Compound & Space group & System & Functional & Remark & Result \\
\hline
surface reaction MoF$_5$_ads → MoF$_4$_ads + F_ads on Mo(110) with 10.7 × 10¹⁴ cm⁻² of preadsorbed H & - & simulation cell of 1.12 nm² in the surface plane & r²SCAN+rVV10//rev-vdW-DF2 & the same calculation in rev-vdW-DF2 missed its lab check on clean surfaces' barriers; an adsorbed state may be short-lived & forward activation barrier from the adsorbed reactant 0.15 eV \\
bare Al(111) & - & surface Al atom (bonded to 9 Al, and to Hf of the adsorbate; 0.1 Å above the adsorbate-free surface's top heavy atom; one of 2 alike) beside intact adsorbed Hf(NEtMe)4, coverage 0.69 per nm² & PBEsol ΔSCF on r²SCAN+rVV10 geometries & its lab check passed, but had no case like this & BE(Al 2p3/2) relative to the Fermi edge with single-line experimental calibration 72.55 eV; binding energy offset of the aluminum 2p3/2 photoemission peak from the substrate's own peak -0.10 eV \\
CaF2 & Fm-3m & Mg migration by the interstitial mechanism, path: the lowest for long-range travel, charge +2 & DFT (PBEsol) & a rival form or path lies close; not checked against measurements & volume of migration, defined as +∂E$_m$/∂p 13.4 Å^3; dE_m/dε for in-plane biaxial strain, (001) plane (ε > 0 in tension, min. over orientations) -136 meV/%; biaxial strain sensitivity of the activation energy for migration, (001) plane, tension positive, signed maximum over orientations -87 meV/%; min. dE_m/dε over orientations (uniaxial stress ∥ [110], tensile ε > 0) -65 meV/%; (∂E$_m$/∂ε)_max over orientations, uniaxial stress along [110], tension positive 20 meV/% \\
amorphous SiOCN network in which 11% of the atoms are hydrogen (simulation cell Si$_{40}$O$_{40}$N$_{18}$C$_{10}$H$_{14}$) & - & reaction Si-C + HBr → Si-Br + H-C of one molecule with one Si-C bond, scission of a representative 1.84 Å bond, with 1 O and 3 C around the attacked silicon and 2 H and 2 Si around the leaving carbon, whose other bonds lie 105°, 109° and 114° from it & PBE0-D3(BJ) on r²SCAN+rVV10 geometries & not checked against measurements; the glass is a bond-switching model & encounter complex energy relative to the infinitely separated molecule and glass -0.65 eV \\
the reaction HI* + Cl* → HCl* + I* on Ru(0001) precovered with 5.9 Cl per nm² & - & 1.02 nm² cell & harmonic transition-state theory on optB88-vdW//rev-vdW-DF2 & the same calculation in rev-vdW-DF2 missed its lab check on clean surfaces' barriers; the barrier may be too low, as DFT didn't follow the whole path; DFT didn't follow the whole path & log10 of the forward rate constant in s⁻¹ at 200 °C, per site at unit coverages 5.4; log10 of the forward rate constant in s⁻¹ at 300 °C, per site at unit coverages 6.6; log10 of the forward rate constant in s⁻¹ at 400 °C, per site at unit coverages 7.4; log10 of the backward rate constant in site⁻¹ s⁻¹ at 300 °C and unit coverages 2.9 \\
a-InGaZnO$_4$ with 6.9 surface OH sites per nm² & - & band of the antisymmetric C-H stretch of CH3 bonded to N (the higher in wavenumber of 2 such; 2 modes per cell) at the reacting site before the step O-H* + O-SiMe2(NMe2)* → (O)2SiMe2* + HNMe2 (earlier: SiMe2(NMe2)2 binds at O-H and loses NMe2 as HNMe2), lateral cell size 1.2 nm² & rev-vdW-DF2 & one small patch, and a learned potential made the glass & mean length of the bonds involved in the stretch 1.101 angstrom \\
O penetration into NiSi(010) (Ni/Si termination) & - & axes b < a < c, 1.7 O atoms/nm², from its most stable site up to 2.15 Å deep to that 2.15 to 4.3 Å deep & rev-vdW-DF2 & not checked against measurements; rough, as the saddle is mainly a motion of other atoms; the saddle leads to a state with a displaced host atom & change in the energy barrier on including zero-point energy -0.02 eV; frequency prefactor evaluated at 300 °C 7e+12 s⁻¹ \\
Ge4SeS3 & P-1 & B on Ge's site, an ordered alloy, on the 2i site with 2 S + 1 Se neighbours at a mean 2.47 Å & r²SCAN+rVV10 & - & Bader charge on B for defect charge state q = +1 1.47 e; Bader charge on B for defect charge state q = -1 0.88 e \\
the gas-phase dissociation Mn(CF3)(CO)5 → Mn(CF3)(CO)4 + CO & - & - & B2GP-PLYP-D3(BJ)//ωB97X-D3(BJ) & not checked against measurements & bond dissociation energy (BDE) at 0 K 1.79 eV \\
Al$_7$BN$_8$ & Cm & $\mathrm{Br_{N}}$ center, ordered alloy, Wyckoff position 2a, neighbors: 1 B + 3 Al, mean distance 1.83 Å, optimal growth conditions for incorporation on this site, element-referenced chemical potentials Br: -1.5 eV, N: -2.75 eV & r²SCAN with HSE06 band edges & a lower state may be missing; the host itself is unstable; the chemical potentials are unsure; not converged with the cell's size; not checked against measurements & formation energy at the VBM for charge state +2 -1.75 eV; ΔH$_f$ (E$_F$ = E$_{VBM}$ + E$_g$/2) 3.33 eV \\
luzonite-type Ga$_{0.75}$Al$_{0.25}$As & - & $\mathrm{Ar_{i}}$ center, atomically ordered alloy & r²SCAN with HSE06 band edges & a lower state may be missing & only thermodynamically stable charge state 0.00 e \\
a-InGaZnO (In:Ga:Zn = 1:3:6) & - & O atom (bonded to 2 Ga and 1 Zn at 1.82 to 1.98 Å), defect-free quenched configuration #8 & LAK on r²SCAN geometries & such values missed their lab check; a learned potential made the glass & C_Q (e²qQ/h) of ¹⁷O 5.09 MHz \\